| compound | system | theory | remark | result |
|---|---|---|---|---|
| H_fcc/Ru(0001) at θ_H = 1 | C atom (in C7H20NSi, which has no bond to the surface; bonded to 3 H and Si; C-Si 1.85 Å; one of 2 alike) of reacted SiMe3(NEt2) (turned into C7H20NSi (with H from the slab, with no bond to the surface)), coverage 0.99 per nm² | r2SCAN on r2SCAN+rVV10 geometries | other products may be lower | initial-state Bader charge of C (no core hole) -0.83 e; spread of initial-state C 1s binding-energy shifts over like sites (maximum minus minimum) 0.12 eV |
| non-crystalline SiO₂ carrying 4.1 OH per nm² of surface | C atom (bonded to H, 2 C and Mg; one of 6 alike) of intact adsorbed MgCp2, coverage 0.69 per nm² | r2SCAN on r2SCAN+rVV10 geometries | one small patch, and a learned potential made the glass; the surface is metastable, as it has a lower form; partly dissociated, with a bond stretched by over 18% | initial-state Bader charge of C (no core hole) -0.26 e; Bader charge of C with the core hole (hole charge included) -1.28 e; adsorbate Bader electron gain in the core-hole state (overstates charge transfer) 0.04; spread of initial-state C 1s binding-energy shifts over like sites (maximum minus minimum) 0.11 eV |